{"formula": "cleavage of the Si–Br bond in the SiH(SiH3)2–Br cluster model of halogen-etched silicon by HF2⁻ in aqueous solution", "case": "3 further explicit waters, etchant at 1 mol/L, associative path", "xc": "B3LYP-D4/C-PCM", "remark": "this method missed its lab check", "rise in G at 25 °C evaluated between the same two points as the ωB97M-V barrier [kJ mol⁻¹]": 71.7}
{"formula": "Si–N bond cleavage by aqueous HF2⁻ in the silicon nitride cluster model SiF3-NHSi(OH)3", "case": "3 further explicit waters, etchant at 1 mol/L, associative path", "xc": "B3LYP-D4/C-PCM", "remark": "this method missed its lab check; ωB97M-V's Si-N barriers are far below those from measured etch rates", "rise in G at 25 °C evaluated between the same two points as the ωB97M-V barrier [kJ mol⁻¹]": 21.9}
{"formula": "H2PO4⁻-mediated Si–O bond scission in the SiO2 model cluster Si(OSiH3)2(OH)-OSiH3 in water", "case": "3 further explicit waters, etchant at 1 mol/L, associative path", "xc": "B3LYP-D4/C-PCM", "remark": "this method missed its lab check", "rise in G at 25 °C evaluated between the same two points as the ωB97M-V barrier [kJ mol⁻¹]": 60.8}
{"formula": "aqueous oxidation of the Si-H bond of Si(OH)-H on an edge of a ten-atom cage cut from silicon and capped with H, as on a (100) face (a cluster model of silicon) by peracetic acid", "case": "3 further explicit waters, etchant at 1 mol/L, multistep oxidation", "xc": "B3LYP-D4/C-PCM", "remark": "this method missed its lab check", "rise in G at 25 °C evaluated between the same two points as the ωB97M-V barrier [kJ mol⁻¹]": 85.5}
{"formula": "Hf–O bond scission in aqueous Hf(OH)3-OHf(OH)3, a molecular model of HfO2, by H2O with the aid of NH3", "case": "3 further explicit waters, etchant at 1 mol/L, hydrolysis", "xc": "B3LYP-D4/C-PCM", "remark": "this method missed its lab check; the metal has fewer neighbors than in many solids, so may react far more easily than its film; the metal may hold too few waters; ωB97M-V's barriers on metals are below measured ones; forms with a further bridge, which can be much lower, were left out", "rise in G at 25 °C evaluated between the same two points as the ωB97M-V barrier [kJ mol⁻¹]": 46.6}
{"formula": "OH⁻-mediated Si–O bond scission in the SiO2 model cluster Si(OH)2F-OSi(OH)3 in water", "case": "2 further explicit waters, etchant at 1 mol/L, associative path", "xc": "B3LYP-D4/C-PCM", "remark": "this method missed its lab check", "rise in G at 25 °C evaluated between the same two points as the ωB97M-V barrier [kJ mol⁻¹]": 36.1}
{"formula": "hydrolytic Si–N scission mediated by aqueous H3PO4 in a Si(NHSiH3)3-NH2 cluster representing silicon nitride", "case": "3 further explicit waters, etchant at 1 mol/L, associative path", "xc": "B3LYP-D4/C-PCM", "remark": "this method missed its lab check; ωB97M-V's Si-N barriers are far below those from measured etch rates", "rise in G at 25 °C evaluated between the same two points as the ωB97M-V barrier [kJ mol⁻¹]": 59.4}
{"formula": "aqueous cleavage of the Si-O bond of Si(OH)3-OAl(OH)3⁻ (a cluster model of a silicate of Al) by H3PO4", "case": "3 further explicit waters, etchant at 1 mol/L, associative path", "xc": "B3LYP-D4/C-PCM", "remark": "this method missed its lab check; the metal has fewer neighbors than in many solids, so may react far more easily than its film; the metal may hold too few waters; forms with a further bridge, which can be much lower, were left out", "rise in G at 25 °C evaluated between the same two points as the ωB97M-V barrier [kJ mol⁻¹]": 86.6}
{"formula": "Si–F bond cleavage in SiH3-F by H2O in aqueous solution", "case": "3 further explicit waters, in pure water, associative path", "xc": "B3LYP-D4/C-PCM", "remark": "this method missed its lab check", "rise in G at 25 °C evaluated between the same two points as the ωB97M-V barrier [kJ mol⁻¹]": 63.6}
{"formula": "GeH(SiH3)F-H + HF2⁻ (aqueous Ge-H cleavage, SiGe cluster model)", "case": "3 further explicit waters, etchant at 1 mol/L, associative path", "xc": "B3LYP-D4/C-PCM", "remark": "this method missed its lab check; ωB97M-V's barriers for Ge and SiGe are far above those from measured etch rates", "rise in G at 25 °C evaluated between the same two points as the ωB97M-V barrier [kJ mol⁻¹]": 124.1}
{"formula": "wet-etch step in which H3PO4 in water breaks the Si-O bond of the SiO2 cluster model Si(OSiH3)F2-OSiH3", "case": "3 further explicit waters, etchant at 1 mol/L, associative path", "xc": "B3LYP-D4/C-PCM", "remark": "this method missed its lab check", "rise in G at 25 °C evaluated between the same two points as the ωB97M-V barrier [kJ mol⁻¹]": 57.9}
{"formula": "aqueous oxidation of the Si-Si bond of Si(OSiH3)(SiH3)(OH)-SiH3 (a cluster model of silicon with oxygen) by H2O2", "case": "3 further explicit waters, etchant at 1 mol/L, multistep oxidation", "xc": "B3LYP-D4/C-PCM", "remark": "this method missed its lab check", "rise in G at 25 °C evaluated between the same two points as the ωB97M-V barrier [kJ mol⁻¹]": 86.1}